{"compound": "Pd3Tl2Se2", "space_group": "R-3m", "method": "DFT-r2SCAN", "elastic shear modulus [GPa]": 18, "Young's modulus E [GPa]": 49}
{"compound": "ZrTiZn2", "space_group": "P4/mmm", "method": "DFT-r2SCAN", "volume [Å³ per atom]": 16.7}
{"compound": "tetragonal Ru3WSi2", "space_group": "P4/mmm", "method": "DFT-r2SCAN", "incompressibility [GPa]": 303}
{"compound": "dhcp La(20-21) surface", "method": "DFT-r2SCAN", "surface energy σ [J m⁻²]": 0.79}
{"compound": "LaPr7Ni8Bi8", "space_group": "F-43m", "method": "DFT-HSE06", "formation energy per atom [eV atom⁻¹]": -0.83}
{"compound": "rhombohedral Pd4W", "space_group": "R-3m", "method": "r2SCAN+rVV10", "crystallographic density Dx [g/cm³]": 13.62, "energy relative to the most stable decomposition products [meV atom⁻¹]": 104, "atomization energy per atom [eV atom⁻¹]": 5.23, "electronic DOS g(EF) [per eV per atom]": 1.06}
{"compound": "tetragonal VPrO4(100) surface", "space_group": "I4_1/amd", "method": "DFT-r2SCAN", "remark": "4f levels left out", "E_vac − E_VBM [eV]": 7.34}
{"compound": "monoclinic Fe10YSi2", "space_group": "C2/m", "method": "DFT-r2SCAN", "formation energy per atom [eV atom⁻¹]": -0.18}
{"compound": "orthorhombic UPbO4(100) surface", "space_group": "Pbcm", "method": "the study of adsorption in HSE06+D4 (starting from r2SCAN's structures)", "energy of adsorption of CO from the D4-corrected HSE06 hybrid functional [eV]": -0.29}
{"compound": "orthorhombic ordered Sn0.75Ge0.25O2", "space_group": "Immm", "system": "bromine interstitial", "method": "r2SCAN, against HSE06's band edges", "donor CTL below the CB minimum [eV]": 0.67, "trap depth of the deepest defect level, relative to the nearest band edge [eV]": 1.43}
{"compound": "rhombohedral GaHgSbTe", "space_group": "R3m", "method": "r2SCAN+rVV10", "formation energy per atom [eV atom⁻¹]": -0.18}
{"compound": "monoclinic ordered NiGe0.75Si0.25(016) surface", "space_group": "P2_1/m", "system": "NM calculation", "method": "DFT-r2SCAN", "surface energy σ [J m⁻²]": 1.54}
{"compound": "orthorhombic BaGe2O5(010) surface", "space_group": "Cmce", "method": "band alignment in G0W0 (on r2SCAN's bands)", "ionization energy (G0W0) [eV]": 7.03, "G0W0 electron affinity [eV]": 2.33}
{"compound": "rhombohedral SnMn2MgO6", "space_group": "R3", "method": "r2SCAN+U+rVV10", "maximum magnetic moment on an individual atom [Bohr magnetons]": 4.03, "volume magnetization μ0M [T]": 0.87, "min(E_non-FM) − EFM [meV per magnetic atom]": 24}
{"compound": "orthorhombic InLaS3", "space_group": "Pnma", "method": "DFT-HSE06", "calculated direct band gap [eV]": 2.01, "calculated E_gap with SO coupling [eV]": 1.79}
{"compound": "BaSr(O2)2", "space_group": "C2/m", "method": "r2SCAN0", "formation energy per atom [eV atom⁻¹]": -2.03}